Calculated properties

[PBEsol ΔSCF on r2SCAN+rVV10 geometries] CH3-terminated amorphous SiO2 (4.1 Si-CH3 nm⁻²), C atom (in C4H8O; bonded to H, O and C, and to C of the surface) of reacted butanal (turned into C5H11O (with CH3 from the slab, on Si)), adsorption density 0.69 nm⁻² (remark: not checked against measurements; one small patch, and a learned potential made the glass; other products may be lower): core-level C 1s binding-energy shift (relative to C bonded to H, O and C in gaseous butanal) = -2.57 eV